First-principles data

- the aqueous cleavage of the Hf-O bond of Hf(OH)3-OY(OH)2(H2O) (a cluster model of doped or mixed HfO2) by HF with H3O⁺, 3 further explicit waters, etchant at 1 mol/L, its parts already together, a path on which the metal first binds the new group: ωB97M-V/SMD//B3LYP-D4 (remark: this method missed its lab check; the change with temperature is unreliable; the metal has fewer neighbors than in many solids, so may react far more easily than its film; the metal may hold too few waters; ωB97M-V's barriers on metals are below measured ones; forms with a further bridge, which can be much lower, were left out) Gibbs free energy barrier at 80 °C (largest rise from the reactants or any preceding minimum) 50.6 kJ/mol, lg(k/s⁻¹) per bond from Eyring theory at 80 °C and c(preassociated etchant) = 1 mol/L 5.4
- breaking of the boron–oxygen bond of BF2–OSi(OH)3, a molecular model of borosilicate glass, by the F⁻ anion in water, 3 further explicit waters, etchant at 1 mol/L, associative path: ωB97M-V/SMD//B3LYP-D4 (remark: this method missed its lab check; the change with temperature is unreliable; a lower path may exist) Gibbs free energy barrier at 80 °C (largest rise from the reactants or any preceding minimum, including off-path minima) 132.3 kJ/mol, log10 of the reaction rate per bond in 1/s from the Eyring equation at 80 °C with 1 M etchant -6.7
- aqueous cleavage of the In-N bond of [In(OH)3-NH2]⁻ (a cluster model of InN in an alkali) by HF with H3O⁺, 3 further explicit waters, etchant at 1 mol/L, its parts already together, a path on which the metal first binds the new group: ωB97M-V/SMD//B3LYP-D4 (remark: this method missed its lab check; the change with temperature is unreliable; the metal has fewer neighbors than in many solids, so may react far more easily than its film; the metal may hold too few waters; ωB97M-V's barriers on metals are below measured ones) Gibbs free energy barrier at 80 °C (largest rise from the reactants or any preceding minimum) 47.2 kJ/mol, lg(k/s⁻¹) per bond from Eyring theory at 80 °C and c(preassociated etchant) = 1 mol/L 5.9
- OH⁻-induced splitting of InCl2(H2O)-PH2 (InP model cluster) at its In–P bond under aqueous conditions, 3 further explicit waters, etchant at 1 mol/L, hydrolysis: ωB97M-V/SMD//B3LYP-D4 (remark: this method missed its lab check; the change with temperature is unreliable; the metal has fewer neighbors than in many solids, so may react far more easily than its film; the metal may hold too few waters; ωB97M-V's barriers on metals are below measured ones) Gibbs free energy barrier at 80 °C (largest rise from the reactants or any preceding minimum) 102.7 kJ/mol, log10 of the reaction rate per bond in 1/s from the Eyring equation at 80 °C with 1 M etchant -2.3
- aqueous cleavage of the As-O bond of As(OH)2-OAs(OH)2 (a cluster model of the native oxide of a III-V compound of As) by acid hydrolysis with H3O⁺, 3 further explicit waters, etchant at 1 mol/L, associative path: ωB97M-V/SMD//B3LYP-D4 (remark: this method missed its lab check; the change with temperature is unreliable; probably too high, as the hydronium must stay beside the bond) Gibbs free energy barrier at 80 °C (largest rise from the reactants or any preceding minimum) 68.1 kJ/mol, log10 of the reaction rate per bond in 1/s from the Eyring equation at 80 °C with 1 M etchant 2.8, Gibbs free energy barrier at 160 °C (largest rise from the reactants or any preceding minimum) 83.0 kJ/mol, log10 of the reaction rate per bond in 1/s from the Eyring equation at 160 °C with 1 M etchant 2.9
- water attack on cluster-modeled Y2O3 (Y(OH)F(H2O)-OY(OH)2(H2O)) with Y-O bond rupture in aqueous solution, 3 further explicit waters, in pure water, hydrolysis: ωB97M-V/SMD//B3LYP-D4 (remark: this method missed its lab check; the change with temperature is unreliable; the metal has fewer neighbors than in many solids, so may react far more easily than its film; the metal may hold too few waters; ωB97M-V's barriers on metals are below measured ones; forms with a further bridge, which can be much lower, were left out) Gibbs free energy barrier at 80 °C (largest rise from the reactants or any preceding minimum) 50.3 kJ/mol, common logarithm of the transition-state theory (TST) rate per bond per second in pure water at 80 °C 5.4, Gibbs free energy barrier at 160 °C (largest rise from the reactants or any preceding minimum) 53.8 kJ/mol, common logarithm of the transition-state theory (TST) rate per bond per second in pure water at 160 °C 6.5
- Si–Si backbond rupture by OH⁻ in an aqueous medium at a Si(100) site modeled as Si(OH)2-Si on an edge of a Si10 cage with H termination, 3 further explicit waters, etchant at 1 mol/L, associative path: ωB97M-V/SMD//B3LYP-D4 (remark: this method missed its lab check; the change with temperature is unreliable) Gibbs free energy barrier at 80 °C (largest rise from the reactants or any preceding minimum) 63.1 kJ/mol, log10 of the reaction rate per bond in 1/s from the Eyring equation at 80 °C with 1 M etchant 3.5
- aqueous-phase peroxyacetic acid oxidation of the Ge-H bond in a GeH(SiH3)(OH)-H cluster representing SiGe, 3 further explicit waters, etchant at 1 mol/L, one-step oxidation: ωB97M-V/SMD//B3LYP-D4 (remark: this method missed its lab check; the change with temperature is unreliable; B3LYP-D4 and ωB97M-V disagree, so the saddle may be misplaced; probably too high, as this functional overestimates saddles with a long O-O bond; ωB97M-V's barriers for Ge and SiGe are far above those from measured etch rates) Gibbs free energy barrier at 80 °C (largest rise from the reactants or any preceding minimum) 133.2 kJ/mol, log10 of the reaction rate per bond in 1/s from the Eyring equation at 80 °C with 1 M etchant -6.8